Task: estimate the r²SCAN+rVV10 shifted to the HSE06 gap result for CsSrSmCl6 (P-31c).
Answer: ordinary refractive index at 589 nm 1.63 and c-axis refractive index at 589 nm 1.62

Q: What does r²SCAN+rVV10 shifted to the HSE06 gap give for Ba$_{2}$CaP$_{2}$ (P2$_{1}$/c, no. 14)?
A: The principal refractive index at 589 nm (axis inclined 23° to c) is 2.99, the refractive index along the b axis at 589 nm is 3.09 and the n(589 nm) at 16° from the a axis is 3.11.

Q: What does r²SCAN+U+rVV10 shifted to the HSE06 gap give for CrN6H18I7 (C2/m)?
A: The refractive index along the b axis at 589 nm is 1.86, the principal refractive index at 589 nm (axis inclined 5° to c) is 2.25 and the 589 nm index of refraction with vibration direction approximately normal to (100) is 3.44.

Task: estimate the r²SCAN+rVV10 shifted to the HSE06 gap result for K$_{3}$PaGe$_{2}$Te$_{6}$ (C2/m, no. 12).
Answer: refractive index along c* at a wavelength of 589 nm 2.85, index of refraction along a at a wavelength of 589 nm 4.08 and refractive index along the b axis at 589 nm 4.08